Q: What does LAK on r²SCAN geometries give for a Ga atom (bonded to 4 O; 3.47 Å from the defect) at interstitial H (charge -1; as a hydroxyl; nearest metals In at 2.6 Å, In at 2.6 Å, In at 2.7 Å, Ga at 2.8 Å and Ga at 2.9 Å) in amorphous indium-gallium oxide (3:1 In:Ga) (remark: such values missed their lab check; a learned potential made the glass; it may ionize in a larger cell; metals trap two of the electrons, and in HSE06 such forms are almost never as stable as charge +1)?
A: The quadrupole coupling C_Q of ⁷¹Ga is 19.8 MHz.

Q: What does hybrid DFT (HSE06) give for V_N near the Si3N4/Si(001) interface (0.5 Å into the Si from interface 2, at a site bonded to 3 Si) (remark: one site in one model)?
A: The net spin moment (charge state +1) is 0.00 μB and the shortest distance across the vacancy, Si-Si (charge state +1) is 2.36 Å.

Task: estimate the PBEsol (partly with r²SCAN force constants) + T-matrix and Boltzmann transport result for Mg_{i} in carbon (Fd-3m, no. 227) (neutral charge state) (remark: the same calculation in r2SCAN missed its lab check; rough, as it's largely extrapolated to long waves; from a small supercell, whose images affect the defect strongly).
Answer: lattice thermal conductivity at 300 K (1e21 defects/cm³) 162 W/(m K)

Q: What does PBEsol on r²SCAN+rVV10 geometries give for a vacuum-separated HfO2 (011) slab containing 10 cation layers and constructed from the monoclinic structure (space group P21/c) (bare surfaces) (remark: not checked against measurements)?
A: The surface energy (mean of both faces) is 1.6 J/m2, the energy relative to the bulk monoclinic (P21/c) phase is 380.4 meV per cation and the magnitude of the difference between its faces' vacuum levels is 0.00 eV.

Q: What does HSE06 on r²SCAN geometries give for an O atom (bonded to 4 In; 3.69 Å from the defect) at interstitial H (charge +1; as a hydroxyl; nearest metals In at 2.6 Å, In at 2.6 Å, In at 2.6 Å, In at 3.1 Å and In at 3.5 Å) in a-In2O3 (remark: such values missed their lab check; a learned potential made the glass)?
A: The quadrupole coupling C_Q of ¹⁷O is -2.95 MHz.

Task: estimate the DD-r²SCAN result for N on O's site next to a vacancy of O in hexagonal La2O3 (P-3m1) (in its lowest form at each charge) (remark: its two charges lie on unlike sites or axes; not checked against measurements).
Answer: transition level above valence band (+1/0) 4.28 eV, pressure coefficient of the transition level's height above the valence band (+1/0) 14 meV/GPa and pressure coefficient of the transition level's depth below the conduction band (+1/0) -11 meV/GPa

Q: What does rev-vdW-DF2 give for solid Ti(C14H25N2)2(NMe2)2 (C14H25N2 has SMILES CC(=NC1CCCCC1)[N-]C1CCCCC1) (crystallizing as discrete molecules in P21, with Z = 2 for the primitive cell) (remark: this method missed its lab check on differences between like compounds; this functional's sublimation energies depend on the pseudopotentials)?
A: The static sublimation energy (no vibrations) is 173.2 kJ/mol, the sublimation enthalpy at 298 K (estimated as the static energy minus 2RT) is 168.2 kJ/mol, the energy to separate the crystal into unrelaxed molecules is 182.0 kJ/mol and the energy change of a free molecule on relaxing from its shape in the crystal is -8.8 kJ/mol.

Task: estimate the LDA on rescaled PBEsol geometries result for the (301) surface of TiN (Fm-3m) (unreconstructed, vicinal to (100)) (remark: not checked against measurements).
Answer: surface energy 2.3 J/m2

Q: What does hybrid DFT (HSE06) give for As_{Ga} in hexagonal gallium nitride (charge +1, spin 1/2, about C3v symmetry, nucleus: Ga with 4 N at 1.93 to 1.94 Å, 1.93 Å from the atom with the most spin, mean of 3 alike) (remark: this charge is never the stable one; the isotropic part lacks core polarization)?
A: The isotropic ⁶⁹Ga hyperfine coupling a is -35.4 MHz and the axial ⁶⁹Ga hyperfine coupling b (A∥ = a + 2b) is 1.68 MHz.

Q: What does LAK on r²SCAN geometries give for an O atom (bonded to 1 In, 1 Ga and 2 Zn at 1.89 to 2.24 Å) in amorphous In-Ga-Zn oxide (In:Ga:Zn = 1:3:2) (defect-free, quenched sample 3) (remark: such values missed their lab check; a learned potential made the glass)?
A: The quadrupole coupling C_Q of ¹⁷O is -2.28 MHz.

Task: estimate the PBE0-D3(BJ)//ωB97X-D3(BJ) result for fragmentation of a free BiI molecule into the Bi⁻ anion and atomic iodine upon electron capture (remark: not checked against measurements).
Answer: thermochemical threshold energy at 0 K 1.11 eV

Task: estimate the hybrid DFT (HSE06) result for Re2N (P63/mmc) (r2SCAN structure).
Answer: product ρλ of resistivity and mean free path (constant mean free path, along a) 10.2 ×10⁻¹⁶ Ω m², product ρλ of resistivity and mean free path (constant mean free path, along c) 14.1 ×10⁻¹⁶ Ω m² and product ρλ of resistivity and mean free path (constant mean free path, from the conductivity's mean over directions) 11.3 ×10⁻¹⁶ Ω m²

Task: estimate the RPBE ΔSCF on r²SCAN+rVV10 geometries result for a C atom (bonded to 3 H and C; one of 3 alike) of intact adsorbed GaEt3 on clean (110) surface of NiAl (surface coverage 1.08 nm⁻²) (remark: its lab check passed, but had no case like this; at best metastable, as a reacted form is lower).
Answer: core-level C 1s binding energy (from the Fermi level, calibrated to one measured line) 284.31 eV

Q: What does ωB97M-V/SMD//B3LYP-D4 with no outer waters give for [WO2(C3H2O4)(OH)(H2O)]⁻ in aqueous solution (distorted octahedral, singlet, ligand bound by 2 carboxyl O; ligand, in any protonation state: malonate)?
A: The intrinsic atomic orbital charge on W is 2.05 e, the intrinsic atomic orbital charge on the malonate ligand is -1.33 e, the mean intrinsic atomic orbital charge per oxo ligand is -0.72 e, the intrinsic atomic orbital charge on the water ligand is 0.13 e, the intrinsic atomic orbital charge on the hydroxide ligand is -0.41 e and the intrinsic atomic orbital charge on the most positive H is 0.435 e.

Task: estimate the CCSD(T)//ωB97X-D3(BJ) result for gaseous Pd(O2CH) (name: (formato)palladium) (remark: not checked against measurements; spin-contaminated).
Answer: adiabatic ionization energy 8.98 eV

Task: estimate the HSE06 ΔSCF result for a Hf atom (bonded to 6 O at 2.00 to 2.47 Å; 3.4 Å into the amorphous HfO2 from the interface) in a stack of amorphous HfO2 on amorphous SiO2 (model 2) (remark: atoms' shifts narrowly missed their lab check; one small model of the interface; the frozen core made Hf's shifts 21% too large in test molecules).
Answer: core-level Hf 4f binding-energy shift (relative to the mean line inside the amorphous HfO2) 0.49 eV

Q: What does BEEF-vdW on rescaled rev-vdW-DF2 geometries give for Ga in place of one Ir atom in the top plane of the Ir(100) surface (remark: the same calculation in rev-vdW-DF2 missed its lab check on pure metals; the real surface reconstructs, unlike this one)?
A: The substitution energy (Ga taken from gaseous GaH3 minus 3/2 H2, Ir returned to solid Ir) is -2.73 eV and the segregation energy (from the like site 3.8 Å deep, negative if this site is favored) is -1.12 eV.

Q: What does ωB97M-V//ωB97X-D3(BJ) give for electron-impact ion-pair formation of La⁺ and Cl⁻ from gas-phase LaCl (remark: not checked against measurements; a ground state's spin is unsure; spin-contaminated; an atom's spin-orbit lowering may be too small)?
A: The thermochemical threshold energy at 0 K is 7.02 eV.

Task: estimate the r²SCAN+rVV10 result for the etch step (*O)3Si(OH) + H2O(g) → (*O)2Si(OH)2 + *OH (H2O breaking the Si-O back bond) on OH-terminated α-cristobalite SiO2(101) (4.9 single silanols/nm²) (A = 1.63 nm² per surface cell).
Answer: Bader charge of the reacting Si atom at the transition state 3.34 e and Bader charge of the reacting H atom at the transition state 0.65 e

Q: What does DFT (LDA) give for antipolar orthorhombic (Pbca) Hf0.5Zr0.5O2 with uncompensated vacancies on 3.12% of the O sites (stress-free, one quasi-random Hf16Zr16O62 cell) (remark: not checked against measurements)?
A: The shortest edge of the pseudocubic cell is 4.969 Å, the middle edge of the pseudocubic cell is 4.994 Å and the longest edge of the pseudocubic cell is 5.194 Å.

Q: What does r²SCAN-D4//ωB97X-D3(BJ) give for the gas-phase dissociative ionization e⁻ + Ag(Me-amd) → Ag + Me-amd⁺ (rearranged) + 2 e⁻ (Me-amd: N,N'-dimethylacetamidinato) (remark: not checked against measurements)?
A: The thermochemical threshold energy at 0 K is 10.04 eV.

Q: What does scalar-relativistic r²SCAN give for a pair of neutral P and Ag atoms in vacuum (unrestricted formalism, lowest electronic state obtained)?
A: The net number of unpaired spins (2 Å apart) is 2 and the net number of unpaired spins (2.2 Å apart) is 2.

Q: What does r²SCAN+rVV10 give for the reaction MoCl5 → MoCl4* + Cl* at a full inhibitor layer of acetylacetone (enol) (bound by Hacac → C5H7O2* + ½ H2; 2.7 per nm²), less one molecule per cell, on bare Co(0001) (1.47 nm² cell) (remark: not checked against measurements)?
A: The transition-state energy (relative to the separated reactants) is -3.99 eV, the activation barrier (from the adsorbed state) is 0.51 eV and the reaction energy (from the separated reactants to the adsorbed products) is -4.20 eV.

Task: estimate the transition-state theory on rev-vdW-DF2//r²SCAN+rVV10 (no better than guessing on published processes) result for the initial uptake of (cyclopentadienyl)tris(dimethylamido)hafnium after the inhibitor bis(dimethylamino)dimethylsilane (100 Pa; a full layer wherever it stays) on clean Ru(0001) vs. amorphous HfO2 with 6.7 OH/nm² (precursor pressure of 10 Pa) (remark: this method missed its lab check on sticking probabilities; first steps on ideal surfaces, not a film's selectivity; one patch of a glass that a learned potential made; this approach missed its lab check on selectivity; uptake on HfO2 is rough; uptake on Ru(0001) may be too high).
Answer: log10 of the uptake rate on Ru(0001) over that on HfO2 (150 °C) 13.4, log10 of the uptake rate on Ru(0001) over that on HfO2 (250 °C) 10.9 and log10 of the uptake rate on Ru(0001) over that on HfO2 (350 °C) 9.2

Task: estimate the DFT (r2SCAN) result for LiTaO3 (R3c) (LiNbO3-type structure, in uniaxial strain normal to (0001), lateral lattice held) (remark: past the first instability in r2SCAN).
Answer: true tensile stress (at 18.8% tensile strain) 29.8 GPa, true tensile stress (at 19.1% tensile strain) 29.7 GPa, true tensile stress (at 19.5% tensile strain) 29.9 GPa and true tensile stress (at 21% tensile strain) 29.0 GPa

Task: estimate the ωB97M-V//ωB97X-D3(BJ) result for gas-phase bond cleavage in F3NO⁻ yielding NF3 + O⁻ (remark: not checked against measurements).
Answer: dissociation energy at 0 K 4.19 eV

Q: What does transition-state theory on r²SCAN+rVV10 give for the etch step *Cu + *F → CuF(g) (the Cu is an adatom, and takes F from the terrace) on Cu(111) with 1.1×10¹⁴ F/cm² on its terrace (A = 0.88 nm² per surface cell) (remark: not checked against measurements; the products lie above the transition state)?
A: The log10 of the rate constant of crossing the barrier in s⁻¹ (25 °C) is 10.2, the log10 of the rate constant of crossing the barrier in s⁻¹ (250 °C) is 11.3 and the log10 of the rate constant of crossing the barrier in s⁻¹ (600 °C) is 11.9.

Task: estimate the ωB97M-V//ωB97X-D3(BJ) result for the gas-phase dissociation Rh(MeCp)(CO) → Rh(MeCp) + CO (remark: not checked against measurements; far from the other functionals; a ground state's spin is unsure).
Answer: bond dissociation energy at 0 K 1.79 eV

Q: What does r²SCAN+rVV10 give for the Mo(110)/w-Al0.67Sc0.33N(0001)/Mo(110) capacitor in short circuit (8 cation planes thick, ordered alloy with zigzag chains of the rarer cation, bcc Mo strained to fit the film, abrupt single-domain model, with 2/3 N added for each outermost cation at its top interface, polarized toward the top interface, planes counted from the interface that the polarization points away from) (remark: not checked against measurements)?
A: The mean cation Bader charge in cation plane 1 is 2.18 e, the mean cation Bader charge in cation plane 2 is 2.23 e, the mean cation Bader charge in cation plane 3 is 2.23 e, the mean cation Bader charge in cation plane 4 is 2.23 e, the mean cation Bader charge in cation plane 5 is 2.23 e and the mean cation Bader charge in cation plane 6 is 2.22 e.

Task: estimate the RPBE//rev-vdW-DF2 result for the reaction MoO(NH3)(OH)* → MoO(NH3)* + OH* on Mo/N-terminated β-Mo2N(001) (remark: this method puts whole depositions too far uphill).
Answer: reaction energy (each species adsorbed separately) 1.00 eV

Q: What does HSE06-D3(BJ)//r²SCAN+rVV10 give for the etch step (*Si)2(*SiH)Ge(OH) + H2O(g) → (*Si)2Ge(OH)2 + *SiH2 (H2O breaking the Ge-Si dimer bond) on (2×1)-reconstructed Si0.5Ge0.5(100) surface with each dimer atom terminated by one hydrogen atom (Ge site, starting coordination 1 O (1.81 Å) + 3 Si (2.40, 2.42, 2.46 Å), rupture of the 2.46 Å bond, lateral cell area 1.22 nm²) (remark: not checked against measurements; one random arrangement of the alloy)?
A: The adsorption energy before reaction (negative if bound) is -0.47 eV and the reaction energy (from the separated reactants to the product) is -0.23 eV.

Q: What does hybrid DFT (HSE06) give for the P_{C}–H_{i} center in 4H-silicon carbide (P63mc, no. 186) (global-minimum configuration found for each charge state) (remark: the pair may not be bound; it may have changed its form; not checked against measurements)?
A: The change in formation energy at a hydrostatic volume change of +1.5% (charge +2, Fermi level at the valence band top) is -338 meV.